Calculated properties

crystal; symmetry; functional; cell volume per atom [Å3/atom]
Zn2Cd4Se2TeS3; P1; Stillinger-Weber (force field); 25.4